First-principles data

[r²SCAN0] Y8MoSi7O28 in Cm, monoclinic: volume = 13.1 Å³/atom
[r²SCAN+rVV10] AgCd3InS5 in P1, triclinic: volume = 24.8 Å³/atom